DFT results

crystal; space group; case; method; remark; isotropic hf interaction constant a of ⁶⁹Ga [MHz]; dipolar hyperfine coupling T(⁶⁹Ga) (A∥ = A_iso + 2T) [MHz]
wurtzite GaN; P63mc; P on N's site next to P on N's site, charge +1, spin 1/2, about Cs symmetry, nucleus: Ga with 2 N at 1.87 Å and 2 P at 2.23 Å, 2.23 Å from the atom with the most spin; PBEsol on HSE06 geometries; "this charge is never the stable one; the isotropic part lacks core polarization"; -35.0; 21.8
β-gallium oxide; -; point defect Pt_{Ga}, charge 0, spin 1/2, on the Ga site with 6 O at a mean 2.00 Å, about C1 symmetry, nucleus: Ga with 6 O at 1.93 to 2.13 Å, 3.13 Å from the atom with the most spin; HSE06 hybrid DFT; the isotropic part lacks core polarization; -16.7; 0.21